Calculated properties

When the ligand transfer Cl* + HCOOH → HCOO* + HCl, which hands HCOO to a top Ga atom (originally bonded to 3 N and 2 Cl) on GaN(0001), with three Cl for every four top Ga atoms (1.05 nm² cell) is calculated with r2SCAN+rVV10 (remark: the polar slab has an unscreened field), the O-Ga distance at the transition state (a bond that the reaction forms) is 1.81 Å, the H-Cl distance at the transition state (a bond that the reaction forms) is 1.36 Å, the H-O distance at the transition state (a bond that the reaction breaks) is 2.14 Å, the Cl-Ga distance at the transition state (a bond that the reaction breaks, shorter of two) is 2.32 Å, the Cl-Ga distance at the transition state (a bond that the reaction breaks, longer of two) is 3.73 Å and the lower bound on the transition state's imaginary frequency is 478 cm-1.